{"compound": "dissociation of adsorbed HCOOH into HCOO* and H* on Ru(0001) bearing 1.3 2,3-dimethyl-1,3-butadiene per nm²", "system": "1.59 nm² cell, dmbd: 2,3-dimethylbutadiene", "method": "harmonic transition-state theory on optB88-vdW//rev-vdW-DF2", "remark": "the same calculation in rev-vdW-DF2 missed its lab check on clean surfaces' barriers; any barrier to entering the layer is left out", "log10 of the reactive sticking coefficient at 300 °C, neglecting site blocking by the layer": 0.0}
{"compound": "amorphous In-Ga oxide (In:Ga = 1:2)", "system": "O atom (bonded to 3 Ga; 2.74 Å from the defect) at an O vacancy holding one H (charge -1; as H on metal; the missing O was bonded to 1 In and 2 Ga; nearest metals Ga at 1.8 Å, In at 2.1 Å, Ga at 2.4 Å, In at 3.0 Å and Ga at 3.6 Å)", "method": "LAK on r²SCAN geometries", "remark": "such values missed their lab check; a learned potential made the glass; it may ionize in a larger cell; metals trap two of the electrons, and in HSE06 such forms are almost never as stable as charge +1", "C_Q (e²qQ/h) of ¹⁷O [MHz]": 4.35}
{"compound": "amorphous In-Zn oxide (In:Zn = 1:3)", "system": "Zn atom (bonded to 4 O; 3.37 Å from the defect) at an O vacancy (charge +2; the missing O was bonded to 4 Zn; nearest metals Zn at 1.5 Å, Zn at 1.9 Å, Zn at 2.8 Å, Zn at 2.9 Å and Zn at 3.0 Å)", "method": "r2SCAN meta-GGA", "remark": "such values missed their lab check; a learned potential made the glass; includes a lasting rearrangement of the glass", "zinc-67 quadrupolar coupling C_Q [MHz]": 17.3, "electric field gradient asymmetry parameter": 0.56}
{"compound": "reaction Al(CH3)2Cl* → Al(CH3)Cl* + CH3* on Al-terminated RuAl(100) precovered with 6.5 CH3 per nm²", "system": "surface cell area 1.07 nm²", "method": "rev-vdW-DF2", "remark": "the saddle has no imaginary mode on a rigid slab; the layer rearranges into a higher form than its reference, and a lower one may exist", "Al-C bond length in the transition state (breaking bond) [angstrom]": 3.66, "Bader charge on the adsorbate in the transition state (net) [e]": -0.36, "zero-point energy correction to the forward activation energy [eV]": 0.00}
{"compound": "an As dangling bond (backed by one As, one Ga and one In) with added NH2 near the interface of Al2O3 on As-terminated In0.5Ga0.5As(001)", "system": "1.3 Å into the In0.5Ga0.5As from interface 2, the lower As-terminated (001) face of In0.5Ga0.5As against Al2O3", "method": "HSE06 hybrid DFT", "remark": "one site in one model; the site was built around H, so may be tight; a lower structure may be missing; the passivant also bonds to other atoms; its depth differs with its charge; not checked against measurements", "Eb (positive if bound) relative to an isolated NH2 radical at fixed charge 0 [eV]": 2.91, "NH2 binding energy (positive = bound), free-radical reference, Fermi level at the top of the In0.5Ga0.5As valence band [eV]": 2.74, "ΔEb (positive if bound) vs. free •NH2, EF = (E_VBM + E_CBM)/2 of In0.5Ga0.5As [eV]": 2.48, "NH2 removal energy to a free NH2 radical with EF at the In0.5Ga0.5As conduction-band minimum [eV]": 2.22}
{"compound": "reactant complex (RC) for Al(N(CH3)2)3 + Br → Al(CH3NCH2)(N(CH3)2)2 + HBr, a gas-phase abstraction", "system": "doublet state", "method": "ωB97X-D3(BJ)", "entropy relative to the separated reactants at 298 K and 1 bar [J/(mol K)]": -114.4, "Al···Br separation in the additional bonding contact between the reactants [angstrom]": 2.30, "MBO of the extra Al–Br bond between the two reactants": 1.05, "net charge of the first reactant fragment from Hirshfeld population analysis [e]": 0.26, "total spin population on the atoms of the first reactant": 1.00}
{"compound": "otherwise H-covered Si(110)", "system": "band of the Si-H stretch of SiH bonded to three Si (2 modes per cell) beside the reacting site before the step Ga(CH3)3(g) → Ga(CH3)2* + CH3* (at two bonded surface atoms (bare Si and bare Si)), 1.3 nm² cell", "method": "r²SCAN+rVV10", "average bond length for the stretching mode [angstrom]": 1.493, "axial component of the bond's Cartesian interatomic force constant [eV/Å²]": 16.0}
{"compound": "non-crystalline In–Ga–Zn oxide with [In]:[Ga]:[Zn] = 1:4:1", "system": "Zn atom (bonded to 5 O; 3.99 Å from the defect) at interstitial H (charge +1; as a hydroxyl; nearest metals Ga at 2.5 Å, Ga at 2.6 Å, Ga at 2.6 Å, Ga at 3.1 Å and Ga at 3.2 Å)", "method": "HSE06 on r²SCAN geometries", "remark": "such values missed their lab check; a learned potential made the glass", "zinc-67 quadrupolar coupling C_Q [MHz]": 15.6}
{"compound": "the gas-phase oxidative addition Rh(Me-amd)(CO)2 + SiH2Cl2 → Rh(Me-amd)(SiH2Cl)Cl(CO)2", "system": "Me-amd: N,N'-dimethylacetamidinate", "method": "r²SCAN-D4//ωB97X-D3(BJ)", "remark": "the same calculation in ωB97M-V missed its lab check on transition metals' reaction enthalpies; the path may end in a higher isomer of the product", "298 K reaction enthalpy [kJ/mol]": -4.9}
{"compound": "3C-SiC", "system": "hydrogen in an interstitial position next to a carbon-on-silicon antisite defect (H_i–C_Si), 3C polytype, charge 0, spin 1/2, about C3v symmetry, nucleus: C with 4 Si at 1.88 to 1.89 Å, 5.07 Å from the atom with the most spin", "method": "PBEsol on HSE06 geometries", "A_iso(¹³C) [MHz]": 13.0, "b(¹³C) (where A∥ = a + 2b) [MHz]": 0.18, "N↑ − N↓ in the atom's Voronoi cell [electrons]": 0.003}
{"compound": "polar Pca2₁ HfO2 with cation-site fractions of 6.25% Y and 6.25% Ta", "system": "(001) film, εxx = εyy = 0%, single SQS cell (Hf28Y2Ta2O64), lowest unconstrained switching pathway found, 32 f.u. switched", "method": "r2SCAN meta-GGA", "remark": "not checked against measurements", "activation barrier for ferroelectric switching [meV per formula unit]": 39.0}
{"compound": "wurtzite AlN", "space_group": "P6_3mc", "system": "zinc-for-aluminum substitution next to a calcium-for-aluminum substitution (Zn_Al–Ca_Al), lowest formation energy configuration for each q", "method": "HSE06 hybrid DFT", "remark": "the spin is unsure; not checked against measurements", "relaxation volume for q = +1, EF at the VBM [Å³]": 15.9, "relaxation volume of the defect with charge +1, electron chemical potential at the CBM [Å³]": 22.9, "strain derivative of the defect formation energy, dE_f/dε, for biaxial tension in the (001) plane, q = +1, EF at the VBM [meV/%]": -286, "strain derivative of the defect formation energy for uniaxial stress along [100] (tensile strain positive), charge state +1, EF at the VBM, minimum over defect orientations [meV/%]": -102, "formation energy change per unit tensile strain under [100] uniaxial stress, highest value over orientations, q = +1, EF at the valence band maximum [meV/%]": -100}
{"compound": "amorphous In-Zn oxide (In:Zn = 1:2)", "system": "O atom (bonded to 2 In and 1 Zn; 3.07 Å from the defect) at interstitial H (charge -1; as H on metal; nearest metals In at 1.9 Å, Zn at 2.0 Å, In at 2.2 Å, In at 3.2 Å and In at 3.2 Å)", "method": "r2SCAN meta-GGA", "remark": "such values missed their lab check; a learned potential made the glass; usually not the lowest form at this charge; the sign means little, as η is near 1", "C_Q (e²qQ/h) of ¹⁷O [MHz]": -3.99, "electric field gradient asymmetry parameter": 0.93}
{"compound": "a free-standing (-111) film of 6 cation layers cut from monoclinic (P21/c) ZrO2", "system": "bare, doped with 1 Sr for Zr and 1 O vacancy per 44 Å² cell, dopants in the second cation layer", "method": "r²SCAN on r²SCAN+rVV10 geometries", "remark": "the same calculation in r2SCAN+rVV10 missed its lab check; includes a move of the O vacancy to the surface", "energy of segregation from the centre of the film (negative if favourable) [eV per Sr]": -0.726}
{"compound": "supported Nb_4 cluster on hydroxylated α-Al2O3(0001) at a bridging-OH density of 15.3 nm⁻²", "system": "putative global minimum, unreacted with the surface", "method": "r²SCAN+rVV10", "remark": "this method missed its lab check; may include a change of the surface itself; rests on an intact structure that is metastable against reacting with the surface", "energy gain per atom on clustering of isolated adatoms (positive if clustering is favorable) [eV]": 2.20, "energy required to detach a single atom from the cluster onto the bare surface as an isolated adatom [eV]": 3.56, "E/atom above the bulk metal [eV]": 3.09, "average binding energy per atom of the supported cluster, free-atom reference (positive = bound) [eV]": 3.67, "energy to split into supported clusters of 2 and 2 atoms [eV]": 3.44}
{"compound": "gaseous AlPhCl", "system": "name: chloro(phenyl)aluminium", "method": "binary-encounter-Bethe (BEB) theory on G0W0 levels//ωB97X-D3(BJ)", "remark": "not checked against measurements", "kiz (Maxwellian, Te = 2 eV) [m³/s]": 8.6e-16, "kiz (Maxwellian, Te = 3 eV) [m³/s]": 6e-15, "kiz (Maxwellian, Te = 5 eV) [m³/s]": 3.4e-14, "kiz (Maxwellian, Te = 10 eV) [m³/s]": 1.6e-13}
{"compound": "Co", "space_group": "Fm-3m", "system": "stretched along [111], otherwise unconstrained", "method": "DFT (PBEsol)", "Young's modulus E in the linear elastic regime [GPa]": 413}
{"compound": "α-cristobalite SiO2(101) with 4.9 single silanols per nm²", "system": "band of the antisymmetric C-H stretch of CH3 bonded to Si (6 modes per cell) at the reacting site before the step O-SiMe3* + HfCl4 → O-HfCl3* + SiMe3Cl (earlier: SiMe3(NMe2) binds at O-H and loses NMe2 as HNMe2), 1.6 nm² cell", "method": "rev-vdW-DF2", "average bond length for the stretching mode [angstrom]": 1.103}
{"compound": "second TS of Si-N bond breaking in the Si₃N₄ model cluster Si(NH2)3-NHSi(OH)3 by HF together with H3O⁺ in aqueous solution", "system": "3 further explicit waters, etchant at 1 mol/L, its parts already together, associative path; at this point: Si-O forms", "method": "B3LYP-D4/C-PCM", "unsigned wavenumber of the imaginary mode [cm⁻¹]": 51, "∠(forming bond, bond to LG) [°]": 173}
{"compound": "bixbyite In2O3", "space_group": "Ia-3", "system": "nitrogen-for-oxygen substitution next to a hafnium-for-indium substitution (N_O–Hf_In), lowest formation energy configuration for each q", "method": "r2SCAN meta-GGA", "remark": "the pair may not be bound; not checked against measurements", "lowest principal elastic dipole moment at charge +2 and EF = Ev (positive sign: defect expands the lattice) [eV]": 0.0, "P2 (principal elastic dipole components ordered P1 ≤ P2 ≤ P3, positive = expansive), q = +2, EF = E_VBM [eV]": 4.0, "largest eigenvalue of the defect force-dipole tensor at charge +2, with the Fermi level at the valence band edge (positive when the defect expands the lattice) [eV]": 8.2}
{"compound": "CH2CHCH2/Si-covered δ-Ni2Si(100) (b < a < c, Ni-terminated, 11.5 Si/nm²)", "system": "surface cell area 1.05 nm²", "method": "rev-vdW-DF2", "remark": "the surface itself rearranges", "minimum adsorbate–surface C–Si distance [angstrom]": 1.94, "C-H bond length of the adsorbed species [angstrom]": 1.10, "C–C bond length in the adsorbate [angstrom]": 1.55}
{"compound": "Ni", "space_group": "Fm-3m", "system": "P at a vacancy trap site, FM state, P 12-fold coordinated to Ni", "method": "RPBE", "P Bader charge [e]": -0.35, "QTAIM atomic basin volume of P [Å³]": 13.5, "magnetic moment on the P atom [Bohr magnetons]": 0.01, "total magnetic moment change ΔM with respect to the pristine host [Bohr magnetons]": -3.1}
{"compound": "SiO2 on Si0.75Ge0.25(001) with the in-plane lattice parameter of the Si0.75Ge0.25 fixed to that of Si", "system": "Si dangling bond (backed by two Si and one Ge, a model of the Pb1 centre) near the interface, 1.0 Å into the Si0.75Ge0.25 from interface 1, total charge 0, reaction: Si-H → H in one of that atom's back bonds", "method": "RPBE", "remark": "one path at one site in one model; the same calculation in HSE06 missed its lab check", "forward energy barrier [eV]": 1.80, "reverse barrier [eV]": 0.03, "ΔE_rxn [eV]": 1.77}
{"compound": "O vacancy in the interfacial region between Al2O3 and the In-terminated InP(001) substrate", "system": "3.3 Å into the amorphous Al2O3 from interface 2, the lower cation-terminated (001) face of InP against Al2O3, at a site bonded to 3 Al", "method": "r2SCAN meta-GGA", "remark": "one site in one model; shallow levels aren't counted; a nearby site is lower; a lower state of another sort isn't counted; includes a wider rearrangement of the stack; a lower structure may be missing", "charge state stable throughout the band gap of InP [e]": 2}
{"compound": "amorphous In-Ga oxide (In:Ga = 2:1)", "system": "O atom (bonded to 2 In and 1 Ga at 1.86 to 2.11 Å), defect-free, quenched sample 8", "method": "r²SCAN with semicore states", "remark": "such values missed their lab check; a learned potential made the glass", "C_Q (e²qQ/h) of ¹⁷O [MHz]": 3.56}
{"compound": "amorphous Ga-Zn oxide (Ga:Zn = 1:1)", "system": "O vacancy holding one H (charge 0; as H on metal; the missing O was bonded to 1 Ga and 3 Zn; nearest metals Zn at 1.7 Å, Zn at 2.0 Å, Ga at 2.2 Å, Zn at 2.7 Å and Zn at 3.0 Å)", "method": "LAK on r²SCAN geometries", "remark": "not checked against measurements; a learned potential made the glass; it may ionize in a larger cell; this form is never the stable one in HSE06", "rms width of the whole ESR spectrum from In, Ga and H hyperfine coupling [mT]": 5.4, "standard deviation σ of the entire In, Ga and H hyperfine pattern in ESR after removing the nucleus with the largest contribution [mT]": 4.3, "spin participation ratio (as a fraction of a cell of about 160 atoms)": 0.051}
{"compound": "gallium zinc oxide (amorphous, 1 Ga per 2 Zn)", "system": "Zn atom (bonded to 5 O; to 4 O without the defect; 3.69 Å from the defect) at an O vacancy (charge 0; the missing O was bonded to 3 Ga; nearest metals Ga at 1.4 Å, Ga at 1.7 Å, Ga at 2.4 Å, Zn at 3.4 Å and Zn at 3.7 Å)", "method": "HSE06 on r²SCAN geometries", "remark": "such values missed their lab check; a learned potential made the glass; includes a lasting rearrangement of the glass", "zinc-67 quadrupolar coupling C_Q [MHz]": -16.1}
{"compound": "polar Pca2₁ HfO2 with cation-site fractions of 6.25% Ca and 12.5% Ta", "system": "fully relaxed, single Hf26Ta4Ca2O64 SQS", "method": "DFT-LDA", "remark": "not checked against measurements", "bulk modulus (Voigt–Reuss–Hill average) [GPa]": 229, "GH [GPa]": 111}
{"compound": "first transition state in the aqueous oxidation of the Si-As bond of SiH2(OH)-AsH2 (a cluster model of arsenic-doped silicon) by H2O2 with NH3", "system": "3 further explicit waters, etchant at 1 mol/L, its parts already together, multistep oxidation; at this point: Si-O forms and H transfer", "method": "ωB97M-V/SMD//B3LYP-D4", "Wiberg bond order between the central Si and the leaving As": 0.93, "IAO net charge q(Si) of the central atom [e]": 0.96, "charge of the departing As atom in the intrinsic atomic orbital basis [e]": -0.12, "Wiberg bond order of the Si–O bond being formed": 0.18}
{"compound": "anatase TiO2(001) covered with terminal (on-top) OH at 4.7 per nm²", "system": "band of the O-H stretch of hydrogen-bonded OH bonded to Ti (the lower in wavenumber of 2 such; 2 modes per cell), cell area 1.3 nm²", "method": "r²SCAN+rVV10", "remark": "such values missed their lab check in r2SCAN+rVV10; the real surface's full reconstruction is left out", "lowest harmonic frequency in the band [cm⁻¹]": 2946, "highest harmonic frequency in the band [cm⁻¹]": 2979}
{"compound": "B1 MgO", "system": "lithium-for-magnesium substitution next to a boron-for-magnesium substitution (Li_Mg–B_Mg), +1 charge state, S = 1/2, symmetry close to Cs", "method": "HSE06 hybrid DFT", "remark": "HSE06, which gave the structure, may spread the hole too far", "total spin population on the B atoms [electrons]": 0.00, "total spin population on the Li atoms [electrons]": 0.00, "total spin population on the Mg atoms [electrons]": -0.02, "total spin population on the O atoms [electrons]": 1.02}
{"compound": "non-crystalline InGaZnO4", "system": "O atom (bonded to 3 In, 1 Ga and 1 Zn; 2.48 Å from the defect) at an O vacancy with one H 2.3 Å away (charge +1; as H on metal; the missing O was bonded to 1 In, 1 Ga and 2 Zn; the metals nearest to the vacant site are Ga at 2.0 Å, Zn at 2.2 Å, Zn at 2.4 Å, In at 3.0 Å and Ga at 3.1 Å)", "method": "r2SCAN meta-GGA", "remark": "not checked against measurements; a learned potential made the glass; without the cell's charged background, about 0.2 eV higher per unit of positive charge; with the core hole its sign may differ", "initial-state O 1s core-level shift (CLS) from the mean O binding energy in the defect-free film [eV]": -0.28, "initial-state O 1s core-level binding energy shift relative to the same atom in the defect-free structure [eV]": -0.37}